Cs2K3NpO6 [C2/m]; r2SCAN shifted to the HSE06 gap; direct absorption onset at α = 1 μm⁻¹: 4.30 eV; theoretical blueshift of the absorption onset from the bandgap: 1.01 eV; direct absorption onset at α = 10 μm⁻¹: 4.42 eV; direct absorption coefficient at 589 nm: 0.00 per μm; limiting efficiency of a 0.5-micrometre-thick solar cell based on the direct absorption spectrum: 0.3 %
monoclinic F₆Rb₂Tl₂Zn [C2/m]; r2SCAN shifted to the HSE06 gap; direct absorption onset at α = 1 μm⁻¹: 5.11 eV; theoretical blueshift of the absorption onset from the bandgap: 0.41 eV; direct absorption onset at α = 10 μm⁻¹: 5.38 eV; direct absorption coefficient at 589 nm: 0.00 per μm; limiting efficiency of a 0.5-micrometre-thick solar cell based on the direct absorption spectrum: 0.0 %
Ac2H2SeS [P-3m1]; r2SCAN shifted to the HSE06 gap; direct absorption onset at α = 1 μm⁻¹: 3.78 eV; theoretical blueshift of the absorption onset from the bandgap: 0.51 eV; direct absorption onset at α = 10 μm⁻¹: 4.15 eV; direct absorption coefficient at 589 nm: 0.00 per μm; limiting efficiency of a 0.5-micrometre-thick solar cell based on the direct absorption spectrum: 0.5 %
C-type GaP3O9 [Cc]; r2SCAN shifted to the HSE06 gap; direct absorption onset at α = 1 μm⁻¹: 7.90 eV; theoretical blueshift of the absorption onset from the bandgap: 0.60 eV; direct absorption onset at α = 10 μm⁻¹: 8.73 eV; direct absorption coefficient at 589 nm: 0.00 per μm; limiting efficiency of a 0.5-micrometre-thick solar cell based on the direct absorption spectrum: 0.0 %
triclinic C₃₀H₃₀CoF₆N₆O₂ [P1̄]; r2SCAN+rVV10 shifted to the HSE06 gap; direct absorption onset at α = 1 μm⁻¹: 4.24 eV; theoretical blueshift of the absorption onset from the bandgap: 0.68 eV; direct absorption onset at α = 10 μm⁻¹: 4.29 eV; direct absorption coefficient at 589 nm: 0.00 per μm; limiting efficiency of a 0.5-micrometre-thick solar cell based on the direct absorption spectrum: 0.1 %
tetragonal ordered Hf₀.₂₅Zr₀.₇₅O₂ [I4̄2m]; r2SCAN shifted to the HSE06 gap; direct absorption onset at α = 1 μm⁻¹: 5.91 eV; theoretical blueshift of the absorption onset from the bandgap: 0.08 eV; direct absorption onset at α = 10 μm⁻¹: 6.13 eV; direct absorption coefficient at 589 nm: 0.00 per μm; limiting efficiency of a 0.5-micrometre-thick solar cell based on the direct absorption spectrum: 0.0 %
monoclinic C₆H₆Br₂O₃ [C2/c]; r2SCAN+rVV10 shifted to the HSE06 gap; direct absorption onset at α = 1 μm⁻¹: 4.59 eV; theoretical blueshift of the absorption onset from the bandgap: 0.51 eV; direct absorption onset at α = 10 μm⁻¹: 4.64 eV; direct absorption coefficient at 589 nm: 0.00 per μm; limiting efficiency of a 0.5-micrometre-thick solar cell based on the direct absorption spectrum: 0.0 %
AgZnF3 [R-3c]; r2SCAN shifted to the HSE06 gap; direct absorption onset at α = 1 μm⁻¹: 4.41 eV; theoretical blueshift of the absorption onset from the bandgap: 0.67 eV; direct absorption onset at α = 10 μm⁻¹: 6.55 eV; direct absorption coefficient at 589 nm: 0.00 per μm; limiting efficiency of a 0.5-micrometre-thick solar cell based on the direct absorption spectrum: 0.0 %
hexagonal praseodymium(III) hydroxide [P6₃/m]; r2SCAN shifted to the HSE06 gap (remark: 4f levels left out); direct absorption onset at α = 1 μm⁻¹: 5.45 eV; theoretical blueshift of the absorption onset from the bandgap: 0.06 eV; direct absorption onset at α = 10 μm⁻¹: 6.51 eV; direct absorption coefficient at 589 nm: 0.00 per μm; limiting efficiency of a 0.5-micrometre-thick solar cell based on the direct absorption spectrum: 0.0 %
AcInTeO6 [P-31c]; r2SCAN shifted to the HSE06 gap; direct absorption onset at α = 1 μm⁻¹: 5.34 eV; theoretical blueshift of the absorption onset from the bandgap: 0.86 eV; direct absorption onset at α = 10 μm⁻¹: 5.70 eV; direct absorption coefficient at 589 nm: 0.00 per μm; limiting efficiency of a 0.5-micrometre-thick solar cell based on the direct absorption spectrum: 0.0 %
NaPb2SbBr8 [P2/m]; r2SCAN+rVV10 shifted to the HSE06 gap; direct absorption onset at α = 1 μm⁻¹: 3.03 eV; theoretical blueshift of the absorption onset from the bandgap: 0.36 eV; direct absorption onset at α = 10 μm⁻¹: 3.12 eV; direct absorption coefficient at 589 nm: 0.00 per μm; limiting efficiency of a 0.5-micrometre-thick solar cell based on the direct absorption spectrum: 3.6 %
monoclinic Br₄CdCsLi [P2₁/m]; r2SCAN+rVV10 shifted to the HSE06 gap; direct absorption onset at α = 1 μm⁻¹: 4.26 eV; theoretical blueshift of the absorption onset from the bandgap: 0.07 eV; direct absorption onset at α = 10 μm⁻¹: 5.02 eV; direct absorption coefficient at 589 nm: 0.00 per μm; limiting efficiency of a 0.5-micrometre-thick solar cell based on the direct absorption spectrum: 0.0 %
monoclinic C₆H₈Be₂F₆N₄ [C2/c]; r2SCAN+rVV10 shifted to the HSE06 gap; direct absorption onset at α = 1 μm⁻¹: 5.08 eV; theoretical blueshift of the absorption onset from the bandgap: 0.31 eV; direct absorption onset at α = 10 μm⁻¹: 5.26 eV; direct absorption coefficient at 589 nm: 0.00 per μm; limiting efficiency of a 0.5-micrometre-thick solar cell based on the direct absorption spectrum: 0.0 %
NaLiSnF6 [P-31c]; r2SCAN shifted to the HSE06 gap; direct absorption onset at α = 1 μm⁻¹: 8.07 eV; theoretical blueshift of the absorption onset from the bandgap: 0.14 eV; direct absorption onset at α = 10 μm⁻¹: 8.49 eV; direct absorption coefficient at 589 nm: 0.00 per μm; limiting efficiency of a 0.5-micrometre-thick solar cell based on the direct absorption spectrum: 0.0 %
trigonal BaO₆PtW [P312]; r2SCAN shifted to the HSE06 gap; direct absorption onset at α = 1 μm⁻¹: 3.37 eV; theoretical blueshift of the absorption onset from the bandgap: 0.09 eV; direct absorption onset at α = 10 μm⁻¹: 3.73 eV; direct absorption coefficient at 589 nm: 0.00 per μm; limiting efficiency of a 0.5-micrometre-thick solar cell based on the direct absorption spectrum: 1.8 %
monoclinic GaIn₂S₆Y [C2/c]; r2SCAN+rVV10 shifted to the HSE06 gap; direct absorption onset at α = 1 μm⁻¹: 3.07 eV; theoretical blueshift of the absorption onset from the bandgap: 0.32 eV; direct absorption onset at α = 10 μm⁻¹: 3.46 eV; direct absorption coefficient at 589 nm: 0.00 per μm; limiting efficiency of a 0.5-micrometre-thick solar cell based on the direct absorption spectrum: 4.8 %